Calculations on the (101) surface of Fe5Pt4 (I4/mmm) with r²SCAN yield a work function of 4.44 eV.